First-principles data

compound & case & method & remark & barrier to migrate 10 Å from its lowest site [eV] \\
\hline
an extra Ag atom in amorphous SiO2 & charge +1, mean over cells & HSE06 on r2SCAN geometries & the same calculation in r2SCAN missed its lab check; a learned potential made the glass & 0.48 \\
added Ca atom in a-AlN & charge state q = +2, arithmetic mean over cells & DD-PBE0 on r2SCAN geometries & not checked against measurements; a learned potential made the glass; a lower path may be missing & 3.43 \\
an extra Al atom in amorphous Ta3N5 & charge +3, mean over cells & PBEsol on r2SCAN geometries & not checked against measurements; a learned potential made the glass; a lower path may be missing & 2.85 \\
added Ca atom in a-InGaZnO₄ & charge state q = +2, arithmetic mean over cells & HSE06 on r2SCAN geometries & not checked against measurements; a learned potential made the glass; a lower path may be missing & 3.05 \\
extra Cs atom in OSG (SiCOH) in which one quarter of the bridges are CH₂ & charge state q = +1, arithmetic mean over cells & DFT (r2SCAN) & not checked against measurements; the glass is a bond-switching model; a lower path may be missing & 1.49 \\
Mg interstitial in hydrogenated amorphous silicon nitride (a-SiN:H, 20 at.% H) & charge state q = 0, arithmetic mean over cells & HSE06 on r2SCAN geometries & not checked against measurements; the glass is a bond-switching model; the guest binds to a flaw of the glass in some cells; a lower path may be missing & 3.00 \\
one extra Ru atom in carbon-doped silicon oxide (SiCOH) with a 1:3 methyl-to-Si ratio & charge state q = 0, arithmetic mean over cells & HSE06 on r2SCAN geometries & not checked against measurements; the glass is a bond-switching model; a saddle is unconfirmed; a lower path may be missing & 2.30 \\